Computed values

crystal & symmetry & system & method & remark & result \\
\hline
an extra O atom in amorphous MoN & - & in one cell, at the most stable site, with nearby atoms Mo 2.11, Mo 2.12, Mo 2.12, Mo 2.15 Å away & DFT (r2SCAN) & a most stable site has a host atom moved to another place, and a lower one may have been missed; a learned potential made the glass & ω_min of the three O vibrational modes in the frozen-host approximation 393 cm^-1; O vibrational frequency (host atoms fixed, middle of three modes) 458 cm^-1; vibration frequency of the stiffest of the three oxygen modes in a static host 515 cm^-1 \\
a-InGaZnO (In:Ga:Zn = 1:3:2) & - & O atom (neighbours Ga at 1.80 Å (which has 4 O), Zn at 1.87 Å (4 O), Zn at 1.99 Å (3 O)), defect-free, quenched sample 8, 1 eV broadening, energy scale calibrated to ZnO's measured peak & r2SCAN with half a core hole & not checked against measurements; a learned potential made the glass & O K-edge absorption cross section at the 1st of 3 peaks 1.14 Mb; σ_abs at O K-edge peak 2 of 3 1.24 Mb; photoabsorption cross-section σ at the 3rd of 3 O K-edge peaks 0.56 Mb \\
tetragonal Ti2N (dititanium nitride) & P4_2/mnm, no. 136 & solute Ir atoms, rich limits set by the pure elements or spontaneous vacancies, ignoring other compounds & DFT (r2SCAN) & this method missed its lab check & equilibrium activation energy Q for diffusion via Ti vacancies in the Ti-rich limit, measured from its lowest-energy site 5.60 eV; equilibrium activation energy Q for diffusion via Ti vacancies in the N-rich limit, measured from its lowest-energy site 3.40 eV \\
a-InGaZnO (In:Ga:Zn = 1:4:1) & - & O atom (bonded to 3 Ga at 1.84 to 1.90 Å), defect-free, quenched sample 3 & LAK on r2SCAN geometries & such values missed their lab check; a learned potential made the glass; the sign means little, as η is near 1 & ¹⁷O QCC (C_Q) 4.66 MHz \\
near-surface diffusion of atomic B into the Mo(100) slab & - & 1.3 B atoms/nm², from its most stable site up to 2.15 Å deep to that 2.15 to 4.3 Å deep & BEEF-vdW on rescaled rev-vdW-DF2 geometries & not checked against measurements; a host atom moved far off its site; metastable, as a structure with a displaced host atom lies lower; not the effective barrier, as the route passes a lower minimum that would trap the atom & transition-state energy relative to the initial state, excluding zero-point energy 2.38 eV \\
a-InGaZnO4 surface with an areal OH density of 6.9 × 10¹⁴ cm⁻² & - & reaction O-SnCl3* + H2O → O-SnCl2(OH)* + HCl (co-reactant's ligand exchange; following O-H* + SnCl4 → O-SnCl3* + HCl; the grafted Sn is bonded to one O and one OH of the surface), 1.16 nm² cell & r2SCAN+rVV10 & this method missed its lab check on barriers; a higher saddle may lie on the way; no saddle was found; one patch of a glass that a learned potential made; other bonds change too & activation energy from the adsorbed state 1.29 eV \\
O-doped Σ3 (112)[1-10] symmetric tilt grain boundary of fcc Al & - & interstitial, 1.28 solute atoms per nm² & r2SCAN + Landauer transport & this method missed its lab check on pure metals' clean boundaries; may not be converged & RA_doped − RA_clean 0.081 fΩ m²; resistance-area product 0.420 fΩ m²; R̄ 37.3 %; conductance per area from the Landauer formula 0.8887 ×10¹⁵ S/m² \\
SiH3/Si-terminated TaSi2(10-12) with an Br precoverage of 7.9 nm⁻² & - & 1.53 nm² cell & optB88-vdW//rev-vdW-DF2 & the same calculation in rev-vdW-DF2 missed its lab check on clean surfaces; the surface itself rearranges; an adsorbed state may be short-lived; the layer has a lower arrangement that the search missed; may include a further rebuilding of the surface & energy of formation from SiH4(g) and H2(g) 0.60 eV; shift in adsorption energy vs. the clean surface (positive if weaker) 1.42 eV \\
adsorbed CH3CH(CH3)O on Si/Ti-terminated Ti5Si3(0001) & - & - & RPBE//rev-vdW-DF2 & the same calculation in rev-vdW-DF2 missed its lab check; the program warned about an electronic state & formation energy relative to CH4(g), H2O(g) and H2(g) 0.94 eV \\
bare β-Ga2O3 (010) surface & - & surface Ga atom (bonded to 3 O, and to O of the adsorbate; 0.2 Å below the adsorbate-free surface's top heavy atom) beside reacted MoO2Cl2 (split into ClMoO2 (on Ga and O) and Cl (on Ga)), coverage 0.73 per nm² & r2SCAN ΔSCF on r2SCAN+rVV10 geometries & its lab check passed, but had no case like this; the surface is metastable, as it has a lower form; other products may be lower & XPS chemical shift of Ga 2p3/2 from the substrate component -0.14 eV; initial-state term of ΔEB(Ga 2p3/2) relative to the substrate line -0.07 eV; final-state contribution to the Ga 2p3/2 core-level shift relative to the substrate peak -0.07 eV \\
reaction AlCpI2* → AlI2* + (Cp)* on Al/Cu-terminated η2-CuAl(001) (axes b < c < a) & - & - & rev-vdW-DF2 & this method missed its lab check & transition-state energy referenced to the vapour-phase reactant -1.72 eV \\
TS1 for cleavage of the Si–N bond of Si(NH2)3–NH2 (silicon nitride cluster model) by aqueous H3PO4 & - & 1 further explicit water, etchant at 1 mol/L, associative path; at this point: Si-O forms and H transfer & ωB97M-V/SMD//B3LYP-D4 & - & Si-N WBO (bond to leaving group) 0.54; intrinsic atomic orbital (IAO) charge on the Si center 1.79 e; intrinsic atomic orbital (IAO) charge of the departing nitrogen -0.78 e; Si-O Wiberg bond order (forming bond) 0.04 \\
MgO (magnesium oxide) & - & B–Ga complex (B_Mg–Ga_Mg), charge +1, spin 1/2, about Cs symmetry, nucleus: Mg with 6 O at 2.04 to 2.12 Å and 1 B at 2.53 Å, 2.53 Å from the atom with the most spin & hybrid DFT (HSE06) & this charge is never the stable one & e²qQ/h for ²⁵Mg -1.51 MHz; asymmetry parameter of the electric-field-gradient (EFG) tensor 0.67; local spin population from Voronoi analysis 0.006 electrons; s-projected spin magnetization within the atom's PAW sphere 0.002 electrons \\
N in an interstitial site of the (112) symmetric tilt grain boundary about [1-10] in θ-CuAl2 & - & one solute atom per 0.83 nm² & DFT-PBEsol & not checked against measurements; it's nearly two separate defects in one place; on the faces it's nearly two separate defects; the fracture surfaces are metastable; may depend strongly on the coverage & Rice-Wang change in work of separation per solute atom, solute left in its as-cleaved position (negative if embrittling) 0.41 eV \\
pristine NiAl(110) & - & ordered monolayer of the phosphonic acid C7H9O3P (R-PO(OH)2 → RPO3H* + ½ H2, R = benzyl) & BEEF-vdW on rev-vdW-DF2 geometries & this kind of calculation missed its lab check & energetically most favourable coverage on a per-molecule basis, of 3.46 and 4.33 3.46 molecules/nm² \\
tetragonal MgZnSe2 & P-4m2, no. 115 & Ge dopant on a Zn site (Ge_Zn), an ordered alloy & r2SCAN+rVV10 with HSE06 band edges & - & zero-phonon line for electron capture in charge state +1 1.52 eV; lattice reorganization energy λ (e⁻ capture, initial q = +1) 0.46 eV; mean phonon energy Eph for capture of an electron by the +1 charge state 25 meV; lower bound on the Huang–Rhys factor S for electron capture in charge state +1 18.3; classical barrier for nonradiative electron capture in the +1 charge state 0.60 eV; spectral width of the emission at T = 300 K (e⁻ capture, initial q = +1) 0.38 eV \\
reaction of NbF5 with CH3SH to form Nb(CH3S)F4 and HF in the gas phase & - & - & PW6B95-D3(BJ)//ωB97X-D3(BJ) & the same calculation in ωB97M-V missed its lab check on transition metals' reaction enthalpies & heat of reaction ΔH at 298 K 48.4 kJ mol⁻¹ \\
α-In2Se3-structured In2S3 bilayer, face to face through the fourfold sides, AcBbA BcCaB → AcBbA CaAbC sliding & - & under a vertical pressure of 1 GPa, sites lettered from the bottom, anions in capitals & r2SCAN+rVV10 & not checked against measurements & absolute value of the vacuum potential step across an isolated α-In2Se3-type In2S3 layer held at this lattice 1.64 V; single-layer 2D elastic constant C11 87.1 N/m; single-layer 2D elastic constant C12 32.7 N/m \\
a-InGaZnO (In:Ga:Zn = 1:3:6) & - & O atom (bonded to 1 In, 1 Ga and 1 Zn; to 1 In, 1 Ga and 2 Zn without the defect; 2.50 Å from the defect) at an O vacancy (charge +2; the missing O was bonded to 1 Ga and 2 Zn; nearest metals Zn at 2.3 Å, Zn at 2.4 Å, Ga at 2.5 Å, Zn at 2.9 Å and Ga at 3.0 Å) & DFT (r2SCAN) & not checked against measurements; a learned potential made the glass; without the cell's charged background, about 0.2 eV higher per unit of positive charge; with the core hole its sign may differ & initial-state chemical shift of the O 1s binding energy from its mean in the defect-free film 0.29 eV; initial-state ΔBE(O 1s) vs. the same atom without the defect -0.09 eV \\
the intermediate in the aqueous cleavage of the Si-F bond of Si(OH)3-F by water & - & 1 further explicit water, in pure water, associative path; at this point: adduct & B3LYP-D4/C-PCM & - & Si-F bond distance (bond to the leaving group) 1.699 Å \\
gas-phase dissociative ionization e⁻ + LaCp2Br → LaCp2⁺ + Br + 2 e⁻ & - & - & ωB97M-V//ωB97X-D3(BJ) & not checked against measurements & thermochemical threshold at 0 K 9.35 eV \\
borophosphosilicate glass with three B and two P to 14 Si (modelled as Si28B6P4O75) & - & reaction P=O + H2 → P(H)-OH of one molecule with one P=O bond, at one 1.45 Å bond picked for a low product, with the attacked P bonded to 4 O, and the double bond's O to 1 P, with the molecule beside it, before it reacts & r2SCAN+rVV10 & the glass is a bond-switching model & distance between the attacked P and the O of the double bond 1.45 Å; P–H distance (attacked atom to the molecule's attacking atom) 2.83 Å; distance between the molecule's attacking and transferred hydrogen atoms 0.74 Å; distance between the O of the double bond and the transferred H 2.42 Å \\
cleavage of the Si–O bond by aqueous F⁻ in the Si(OSiH3)2F-OSiH3 cluster model of SiO2 & - & 3 further explicit waters, etchant at 1 mol/L, associative path & ωB97M-V/C-PCM//B3LYP-D4 & this method missed its lab check; the change with temperature is unreliable; rough, as its top isn't a saddle & log10 of the Eyring rate constant per bond (s⁻¹) at 80 °C and 1 M etchant 0.0 \\
an N vacancy with added Cl near the interface of Si3N4 on the polar faces of Al0.25Ga0.75N & - & 1.2 Å into the amorphous Si3N4 from interface 1, the metal face, (0001), of Al0.25Ga0.75N against Si3N4 & HISS & one site in one model; shallow levels aren't counted; includes a wider rearrangement of the stack & charge state with minimum formation energy at the Al0.25Ga0.75N VBM 2 e; q (EF at Al0.25Ga0.75N CBM) 0.00 e \\